According to r2SCAN, an In atom (bonded to 6 O; 3.57 Å from the defect) at an O vacancy holding two H (charge 0; as two H on metals; the missing O was bonded to 2 In and 2 Ga; nearest metals Ga at 1.8 Å, In at 2.3 Å, Ga at 2.5 Å, In at 2.6 Å and Ga at 3.5 Å) in amorphous oxide of In and Ga in the atomic ratio 3:1 (remark: such values missed their lab check, which had only other elements; a learned potential made the glass) has a ¹¹⁵In nuclear quadrupole coupling constant (C_Q) of 192 MHz and an EFG asymmetry parameter η of 0.74.
According to r2SCAN+rVV10 on r2SCAN geometries, cleavage along the (101) plane of Ga2O3 (gallia) (C2/m, monoclinic) (β-gallia-type structure, axes b < c < a, β = 104°, a corrugated cut whose sides interlock by 1.27 Å, with Ga outermost on both sides) (remark: not checked against measurements; this cut was chosen for its relaxed work, and a flat one may break fewer bonds) has a rigid decohesion energy (sum over both surfaces, no relaxation) of 6.17 J/m^2 and a maximum traction under rigid separation (estimated at the r2SCAN peak-traction opening) of 46.4 GPa.
At the HSE06//r2SCAN+rVV10 level, the removal of one surface atom as H2O(g) on initially bare tetragonal SrTiO3(001), SrO-ended, after adsorbing 2.5 HF per nm² (1.21 nm² cell) (remark: not checked against measurements; an upper bound) shows a removal energy at the easiest site found, with any ligands taken from the surface of 1.59 eV.
According to PBEsol, the band of the Ge-H stretch of GeH bonded to Ge and two Si (one mode per cell) at the reacting site after the step AsH3(g) → AsH2* + H* (at two bonded surface atoms (bare Ge and bare Ge)) on H/Si(110) (H-capped everywhere but the reacting site) (1.3 nm² cell) (remark: the product may have lower forms) has an average bond length for the stretching mode of 1.550 Å.
According to PBEsol on r2SCAN geometries, one impact of a neutral 5 eV Cl atom on NH2/NH-terminated amorphous Si3N4 after structural rearrangement (incident along the normal, on a line that passes 1.12 Å from N 4.2 Å below the top and 0.41 Å from Si 5.2 Å below the top, slab at 0 K, at the moment of the greatest force on the projectile) (remark: not checked against measurements; one trajectory, not a mean; a learned potential made the glass) has a potential energy change ΔE_pot from the resting slab and far-off projectile of 1.79 eV.
At the r2SCAN+rVV10 level, the AlN(0001) surface precovered with 3/4 ML OH and 1/4 ML H2O atop Al, with 6.0 HCl per nm² then adsorbed (1.00 nm² cell) (remark: a rebuilt layer, which a real surface needn't reach; the polar slab has an unscreened field; the starting surface has a lower form) shows a mean QTAIM (Bader) atomic charge in the starting surface, surface N subsequently bonded to 1 added H of -2.49 e, a mean QTAIM (Bader) atomic charge of surface N in the modified surface, 1 added H attached of -2.04 e, a ⟨d(N–Al)⟩ of the intact back bonds before modification for surface N bonded to 1 of the added H atoms of 1.890 Å and a ⟨d(N–Al)⟩ of the intact back bonds after modification for surface N bonded to 1 of the added H atoms of 1.862 Å.
At the PBEsol level, Ta diffusion along the Σ13 (31-40)[0001] symmetric tilt grain boundary in hcp Ru (remark: the same calculation in r2SCAN missed its lab check; may depend on the cell's width) shows an activation energy difference relative to bulk diffusion, along the easiest direction of -1.86 eV and a minimum Q_gb plus segregation energy, relative to lattice diffusion of -2.87 eV.
At the rev-vdW-DF2 level, an ordered monolayer of the alkene C14H28 (C-H* + R-CH=CH2 → C-CH2CH2R*, R = dodecyl) on diamond(111), with one H on each top C atom (4.56 molecules per nm², 1 per cell) shows a tail gauche bond count of 0 per cell, a mean number of adsorbate–substrate bonds of 1 per molecule and a bond length from the molecule's C to the surface's C of 1.59 Å.
At the r2SCAN on HSE06 geometries level, Na on Al's site in alpha-Al2O3 (R-3c) (charge 0, spin 1, about C1 symmetry, nucleus: O with 4 Al at 1.87 to 2.03 Å, 2.18 Å from the atom with the most spin) (remark: in a test radical the isotropic part was over 25% off the all-electron value) shows an isotropic hyperfine parameter a for ¹⁷O of -29.1 MHz and a uniaxial hyperfine constant b of the oxygen-17 nucleus (A∥ = a + 2b) of -22.3 MHz.
According to PBE0-D3(BJ)/SMD//B3LYP-D4, cleavage of the Ti–N bond in Ti(OH)3-NHTi(OH)3 by HO2⁻ in aqueous solution, the O-O bond of the attacking HO2⁻ staying whole, Ti(OH)3-NHTi(OH)3 modelling oxidized Ti nitride surfaces (3 further explicit waters, etchant at 1 mol/L, a path on which the metal first binds the new group) (remark: this method missed its lab check; includes the metal's uptake of water; the metal may hold too few waters; forms with a further bridge, which can be much lower, were left out) has a ΔG_TS4 relative to the sum of the isolated reactants (Ti-N scission, T = 25 °C) of -76.6 kJ/mol and a product-complex free energy at 25 °C, referenced to the free reactants of -156.6 kJ/mol.
According to r2SCAN+rVV10, zinc blende Zn0.67Mg0.33O with Y on 12.5% of the cation sites and compensating vacancies on 6.25% of the cation sites (stress-free, one quasi-random Zn23Mg16Y6O48 cell) (remark: not checked against measurements) has a relative energy with respect to the wurtzite phase of 32.3 meV per formula unit.
At the transition-state theory on RPBE with r2SCAN+rVV10's prefactor level, a single Pd adatom at a close-packed step on vicinal Ag(100) (remark: the same calculation in r2SCAN+rVV10 missed its lab check on barriers) shows a rate constant k(25 °C) per path for descent of the step by hopping of 0.0030 s⁻¹, a rate constant k(100 °C) per path for descent of the step by hopping of 3.1 s⁻¹, a rate constant k(250 °C) per path for descent of the step by hopping of 8600 s⁻¹ and a rate constant k(400 °C) per path for descent of the step by hopping of 700000 s⁻¹.
At the RPBE on rescaled r2SCAN geometries level, oxygen trapped by the vanadium vacancy in VC (vanadium monocarbide) (Fm-3m, cubic) (O next to 5 V, host C displaced off the lattice sites) (remark: not checked against measurements; run without spin, though r2SCAN would give the crystal moments; the lone vacancy reconstructs, with host C displaced off the lattice sites) shows an E_b of interstitial O to the vacancy (no ZPE, E_b > 0 for attraction) of 3.15 eV and an O–vacancy binding energy (relative to interstitial O, positive for attraction, with r2SCAN ZPE correction) of 3.14 eV.
According to r2SCAN + one-dimensional multiphonon theory with HSE06 coupling, a Ga-site vacancy paired with a substitutional S impurity at the N site in GaN (gallium(III) nitride) (net spin 2 μB at charge 0 and 1 μB at charge -1) (remark: from an extrapolated curve; such values missed their lab check badly, and real capture can be far faster) has an electron capture cross-section σ_n at room temperature via direct multiphonon emission, defect charge q = 0 before capture of 4e-21 cm².
At the DD-r2SCAN level, a substitutional Si impurity at the In site paired with a substitutional Mg impurity at the In site in InP (indium(III) phosphide) (in its lowest form at each charge) shows a lowest eigenvalue of the elastic dipole tensor in charge state 0 (positive for lattice expansion) of -9.1 eV, a middle principal value of the elastic dipole tensor P_ij at q = 0 (positive = expands the crystal) of -8.7 eV and a P_1 in the 0 charge state (elastic dipole principal values ordered P_1 ≥ P_2 ≥ P_3, positive for dilatation of the crystal) of -8.1 eV.
According to DD-r2SCAN, a C-site vacancy paired with a substitutional Ge impurity at the Si site in 4H-carborundum (P63mc, hexagonal) (on the hexagonal site of Si and the quasi-cubic site of C, net spin 0 μB at charge +2 and 1 μB at charge +1) (remark: the carrier changes its orbital on the way; such barriers missed their lab check, and real ones can be far lower) has an electron capture barrier from Marcus theory (initial charge state +2) of 0.64 eV, a classical hole capture barrier at charge +1 from the configuration coordinate diagram of 0.59 eV and a non-radiative hole-capture barrier by Marcus theory, starting from charge state +1 of 0.60 eV.